Computed values

Within r2SCAN meta-GGA, RbRuS2 (space group No. 15) is found to have a crystallographic density Dx of 3.91 g/cm³, a ΔE vs. competing phases of 54 meV per atom and an E_coh per atom of 4.04 eV per atom.

Mg5MnRh6 (space group No. 65) was studied in r2SCAN meta-GGA, where its charge-current spin polarization Pj (majority spin positive) equals 0.00 %, its smallest unscreened plasma frequency for any polarisation direction equals 4.14 eV, its ωp (maximum over directions) equals 4.26 eV, its ρλ product equals 14.1 10⁻¹⁶ Ω m², its resistivity times electron mean free path along the axis where the product is smallest equals 13.6 10⁻¹⁶ Ω m² and its worst-axis ρλ product equals 14.6 10⁻¹⁶ Ω m².